Crystal  Symmetry  Method  Conduction-band density-of-states effective mass [m0]  Conduction band effective density of states N_c at 300 K [cm^-3]  ΔE to next CB (same spin) [eV]  E_CBM(opposite spin) − E_CBM [eV]  m_h* [m0]  Hole density-of-states effective mass [m0]
Fr2KMoF6  Fm-3m  r²SCAN+U  0.26  3.3e+18  1.03  0.17  35  30